First-principles data

Task: estimate the r2SCAN meta-GGA result for the (1 2 1) surface plane of tetragonal Ta4Os (No. 87).
Answer: work function 4.68 eV

Q: What does r2SCAN meta-GGA give for rhombohedral MgIn2N2 (No. 166)?
A: The average volume per atom is 14.6 Å³ per atom.

Q: What does r2SCAN+rVV10 give for orthorhombic GdIrSb (No. 62) (remark: the magnetic order is undecided)?
A: The maximum on-site magnetic moment is 7.06 Bohr magnetons, the net magnetization is 0.00 T, the modulus of the electron spin polarization P(EF) is 0.00 % and the lowest energy among non-FM spin configurations, referenced to FM is -6 meV per magnetic atom.

Q: What does G0W0 with spin-orbit coupling give for trigonal InSiS3 (No. 162)?
A: The calculated VBM–CBM gap is 2.57 eV.

Q: What does HSE06 with spin-orbit coupling where it matters, at 300 K give for monoclinic Ag4Hg3Sn2Se9 (No. 8) (carriers: holes)?
A: The valence-band DOS effective mass md* from HSE06 is 0.80 m0.

Task: estimate the r2SCAN+rVV10 result for monoclinic SbSe2 (No. 12).
Answer: calculated direct band gap 0.96 eV and calculated electronic band gap Eg with SOC included 0.85 eV

Q: What does r2SCAN meta-GGA give for the (3 3 1) surface plane of cubic ZrIrSb (No. 216) (remark: may be polar)?
A: The surface energy σ is 1.89 J/m2.

Q: What does r2SCAN meta-GGA give for U2Co3Al9 (Cmcm)?
A: The net magnetic moment μ is 0.00 μ_B/atom.

Q: What does r2SCAN meta-GGA give for the (2 1 1) surface plane of cubic PbSn7 (No. 215)?
A: The surface energy σ is 0.69 J/m2.

Task: estimate the an estimate of Ce³⁺'s light (r2SCAN+U ΔSCF and a learned potential's force constants, scaled to measurement) result for petedunnite (CaZnSi2O6) (No. 15).
Answer: estimated photon energy of 5d → 4f emission from trivalent cerium 3.52 eV

Q: What does r2SCAN+rVV10 give for tetragonal KCuO (No. 139)?
A: The net magnetic moment μ is 0.00 μ_B/atom.

Task: estimate the the study of a defect (r2SCAN, against HSE06's band edges) result for interstitial Ga in orthorhombic ordered Sn0.75Ge0.25O2 (No. 71).
Answer: formation energy of the defect with the Fermi level at mid-gap, under growth conditions that favour it -0.58 eV and midgap interstitial formation energy E_form relative to the elemental phase -1.70 eV